First-principles data

With DFT (PBEsol), we obtain for Al1 Ga1 In2 O6 (R3) ((11-20) plane strained biaxially by +1%) a unit cell dimension a of 5.265 angstrom, a cell length c of 13.90 angstrom, a D<sub>calc</sub> of 6.367 g cm⁻³, a mean distance to the closest neighbouring atom of 1.980 angstrom, a shortest Al–neighbor distance in the first coordination shell of 1.925 angstrom and a first-shell Al bond distance (max.) of 1.981 angstrom. Calculations on C2 Ge1 In4 (R3m) with rev-vdW-DF2 yield a unit cell dimension a of 3.578 angstrom, a cell length c of 39.44 angstrom, a D<sub>calc</sub> of 6.334 g cm⁻³ and a mean distance to the closest neighbouring atom of 2.438 angstrom.